Simulation summary

ScPd5Se (space group P4/mmm, no. 123) by r2SCAN -> enthalpy of formation -0.62 eV per atom
Sc4O (space group Cmce, no. 64) by r2SCAN -> enthalpy of formation -1.27 eV per atom
Zr16Mo4C19O (space group R3m), no spin by r2SCAN -> enthalpy of formation -0.89 eV per atom
Ge2Sb2Te4S (space group P-3m1, no. 164) by HSE06+D3 -> enthalpy of formation -0.11 eV per atom
NaYI4 (space group P2/c, no. 13) by r2SCAN -> enthalpy of formation -1.56 eV per atom
Ga2GeI8 (space group C2/m, no. 12) by r2SCAN+rVV10 -> enthalpy of formation -0.47 eV per atom
Ti5Fe3 (space group P4/mmm, no. 123) by r2SCAN -> enthalpy of formation -0.12 eV per atom
NaNdPdO3 (space group C2/m, no. 12) by r2SCAN -> enthalpy of formation -2.13 eV per atom